Calculations on a C atom (bonded to O and 2 C; C-O 1.25 Å, C-C 1.43 to 1.50 Å) of gaseous acetylacetone (enol) (Hacac) (single molecule in vacuum) with RPBE ΔSCF on r2SCAN+rVV10 geometries yield a C 1s ionization potential (IP, relative to vacuum, aligned to one experimental line) of 292.62 eV and a C 1s binding energy shift relative to C bonded to 4 H in gas-phase CH₄ of 1.78 eV.

With HSE06 ΔSCF on r2SCAN+rVV10 geometries, we obtain for a C atom (bonded to 3 H and C; one of 3 alike) of intact adsorbed GaEt3 on HfO₂(1̄11) (monoclinic, hydroxylated, 2.3 terminal OH nm⁻² + 2.3 bridging OH nm⁻²) (adsorbed at a surface density of 0.76 × 10¹⁴ per cm²) (remark: its lab check passed, but had no case like this) a C 1s BE (vs. E_vac of the adsorbate-free surface, one-point calibration to experiment) of 289.45 eV.

With PBEsol ΔSCF on r2SCAN+rVV10 geometries, we obtain for a C atom (bonded to 3 H and C) of intact adsorbed acetic acid on bare TiN(100) (coverage 0.86 per nm²) (remark: its lab check passed, but had no case like this; the hole is probably overscreened in this small cell; a charge-transfer final state, so the main line may lie higher) a C 1s core-level binding energy (CLBE, Fermi-level reference, aligned to one measured peak) of 286.77 eV.

With PBEsol ΔSCF on r2SCAN+rVV10 geometries, we obtain for a C atom (bonded to 3 H and C; one of 3 alike) of intact adsorbed GaEt3 on Mo(110) (clean surface) (adsorbed at a surface density of 0.89 × 10¹⁴ per cm²) (remark: its lab check passed, but had no case like this; at best metastable, as a reacted form is lower) a C 1s core-level binding energy (CLBE, Fermi-level reference, aligned to one measured peak) of 284.57 eV.

Calculations on a C atom (bonded to 3 H and C) of intact adsorbed EtSH on pristine (0001) facet of β-phase Si₃N₄ (adsorbed at a surface density of 0.67 × 10¹⁴ per cm²) with PBEsol ΔSCF on r2SCAN+rVV10 geometries (remark: its lab check passed, but had no case like this; the surface is metastable, as it has a lower form; at best metastable, as a reacted form is lower) yield a C 1s BE (vs. E_vac of the adsorbate-free surface, one-point calibration to experiment) of 290.90 eV.

With HSE06 ΔSCF on r2SCAN+rVV10 geometries, we obtain for a C atom (in a molecule with no bond to the surface; bonded to H, C and S; one of 2 alike) of intact adsorbed thiophene on a-Al₂O₃ functionalized with OH at 7.2 groups/nm² (adsorbed at a surface density of 0.90 × 10¹⁴ per cm²) (remark: its lab check passed, but had no case like this; one small patch, and a learned potential made the glass; the surface is metastable, as it has a lower form; a bond of the surface opens) a C 1s BE (vs. E_vac of the adsorbate-free surface, one-point calibration to experiment) of 289.95 eV.

With r2SCAN ΔSCF on r2SCAN+rVV10 geometries, we obtain for a C atom (bonded to 3 H and Si; one of 3 alike) of intact adsorbed SiHMe3 on Cu(111) (clean surface) (adsorbed at a surface density of 1.14 × 10¹⁴ per cm²) (remark: its lab check passed, but had no case like this; the hole is probably overscreened in this small cell) a C 1s core-level binding energy (CLBE, Fermi-level reference, aligned to one measured peak) of 284.60 eV.

With PBEsol ΔSCF on r2SCAN+rVV10 geometries, we obtain for a C atom (in a molecule with no bond to the surface; bonded to H, C and N; 0.6 Å below the adsorbate-free surface's top heavy atom) of intact adsorbed imidazole on CH₃-functionalized a-SiO₂ with 4.1 Si-CH₃ sites per nm² (adsorbed at a surface density of 0.69 × 10¹⁴ per cm²) (remark: its lab check passed, but had no case like this; one small patch, and a learned potential made the glass) a C 1s BE (vs. E_vac of the adsorbate-free surface, one-point calibration to experiment) of 289.58 eV.

Calculations on a C atom (in CH3; bonded to 3 H, and to 3 Rh of the surface; one of 2 alike) of reacted InMe3 (split into CH3In (on Rh) and 2 × CH3 (on Rh)) on Rh(111) (clean surface) (adsorbed at a surface density of 1.01 × 10¹⁴ per cm²) with PBEsol ΔSCF on r2SCAN+rVV10 geometries (remark: its lab check passed, but had no case like this; other products may be lower) yield a C 1s core-level binding energy (CLBE, Fermi-level reference, aligned to one measured peak) of 284.22 eV.

Calculations on a C atom (in C10H9Ru; bonded to H, 2 C and Ru; one of 6 alike) of reacted RuCp2 (split into C10H9Ru (on Al and Ru) and H (on Ru)) on clean (110)-oriented RuAl surface (adsorbed at a surface density of 1.00 × 10¹⁴ per cm²) with PBEsol ΔSCF on r2SCAN+rVV10 geometries (remark: its lab check passed, but had no case like this; other products may be lower) yield a C 1s core-level binding energy (CLBE, Fermi-level reference, aligned to one measured peak) of 284.74 eV.

With PBEsol ΔSCF on r2SCAN+rVV10 geometries, we obtain for a C atom (in C6H6N; bonded to N and 2 C) of the adsorbed product of the step OH* + aniline → NHPh* + H2O on surface-hydroxylated bixbyite-structured In₂O₃(111) bearing 3.4 bridge-bonded OH per nm² (adsorbed at a surface density of 0.56 × 10¹⁴ per cm²) (remark: the product may have lower forms) a C 1s BE (vs. E_vac of the adsorbate-free surface, one-point calibration to experiment) of 289.98 eV.

Calculations on a C atom (in C6H7; bonded to H and 2 C; one of 4 alike) of reacted Pt(MeCp)Me3 (split into C8H13Pt (on Si) and CH3 (on Si)) on clean Si(100)-p(2×2) with buckled dimers (adsorbed at a surface density of 0.85 × 10¹⁴ per cm²) with PBEsol ΔSCF on r2SCAN+rVV10 geometries (remark: its lab check passed, but had no case like this; other products may be lower; less sure, as electrons probably drifted into a level that the hole pulls down) yield a C 1s BE (vs. E_vac of the adsorbate-free surface, one-point calibration to experiment) of 289.34 eV.